Simulation summary

## BiInSb₂Se₆ (space group Cm)
rVV10 results
remark: without LO-TO splitting
highest optical phonon frequency at Γ: 189 cm⁻¹

## GeTiO₄ (space group P2/c), keeping the GeSiO₄ lattice
HLE17 results
calculated minimum direct band gap: 3.129 eV

## Ba3S2Te (space group P-3m1)
PET-OMAD-S (machine-learned potential) results
remark: without LO-TO splitting
highest optical phonon frequency at Γ: 215 cm⁻¹

## CoGaGe (space group P4/nmm)
WC results
magnetization M: 0.2 μB per atom

## InTaO₄ (space group Cmmm)
r2SCAN results
average high-frequency dielectric constant: 4.579
polarization-averaged long-wavelength refractive index: 2.140
lowest Γ-point phonon frequency excluding acoustic modes (imaginary reported as negative): 10.30 cm⁻¹

## low cristobalite (SiO₂), +2% uniaxial strain parallel to [001]
r2SCAN results
lowest Γ-point phonon frequency excluding acoustic modes (imaginary reported as negative): 35.84 cm⁻¹

## Ta₂O₅ (space group Pmmn), +2% uniaxial strain parallel to [001]
PET-MAD-S 1.6 (machine-learned potential) results
average κL at room temperature: 10.15 W/m·K
Tr(κL)/3 at room temperature with zero isotopic mass variance: 10.16 W/m·K
measured: Ta2O5 (phase not stated): thermal conductivity = 0.2 W/(m K) (thin film coating, photothermal displacement)

## Sr₃Fe₂PbO₉ (space group P3̄m1)
mBEEF results
remark: doubtful: it includes the strain energy of another functional's geometry
E_f: -2.1 eV/atom

## YCoAl₅ (space group P4/mmm)
MACE-MPA-0 (machine-learned potential) results
shear modulus (VRH average): 77.95 GPa
modulus of elasticity (Hill average): 187.6 GPa
elastic modulus C11: 204.3 GPa
elastic modulus C12: 49.31 GPa
elastic modulus C13: 59.35 GPa
elastic modulus C33: 203.2 GPa

## BaPbNb2O6 (space group Fm-3m), at 7.5 GPa
PBEsol results
density of states within about 0.2 eV of the Fermi energy: 0.289 states/eV per atom

## CoAl₄ (space group R3̄m)
r2SCAN results
mean atomic volume: 14 A^3/atom

## Pb7S2Se3Te2 (space group R3m)
LDA results
calculated minimum direct band gap: 0.991 eV

## Mo2O2IBr3 (space group P1)
optB88-vdW results
spin polarization near the Fermi level: -3.09 %

## TaVTi₄Ga₂ (space group I4/mmm), keeping the TaVMn₄Ga₂ lattice
PBEsol results
density of states within about 0.2 eV of the Fermi energy: 1.151 states/eV per atom

## Hf2RhAu3 (space group P4mm), +0.5% uniaxial strain along [110]
r2SCAN results
unit-cell parameter a: 3.511 angstrom
cell length c: 8.672 angstrom
mass per unit volume: 16.32 g/cc
average nearest-neighbor distance: 2.818 angstrom
minimum first-shell distance around Au: 2.795 angstrom
longest Au bond length in the first coordination shell: 3.020 angstrom

## NaO3 (space group Imm2)
HSE06 results
density of states within about 0.4 eV of the Fermi energy: 0.230 states/eV per atom

## ordered In₀.₇₅Al₀.₂₅P (space group Pm)
PET-MAD-S 1.6 (machine-learned potential) results
lowest Γ-point phonon frequency excluding acoustic modes (imaginary reported as negative): 54.56 cm⁻¹

## InGaAl2P3As (space group Cm)
PET-OMat-S (machine-learned potential) results
mean atomic volume: 23 A^3/atom

## InAl₅N₆ (space group P31m)
HSE06 results
calculated E_gap: 4.4 eV

## GeSiC (space group P3m1), at 3 GPa
LDA results
mean atomic volume: 13 A^3/atom

## Ge₃Pb₅ (space group P4̄3m)
MN15-L results
calculated E_gap: 0.0 eV

## Rh₂CdIn₃ (space group Fmmm)
r2SCAN results
mean atomic volume: 21 A^3/atom

## ZrNbV₄ (space group F4̄3m), keeping the TaNbV₄ lattice
WC results
density of states within about 0.2 eV of the Fermi energy: 1.556 states/eV per atom

## InAl₂NP₂ (space group Imm2), (001) biaxial strain, ε = +1.5%
PET-OMat-S (machine-learned potential) results
mean atomic volume: 19 A^3/atom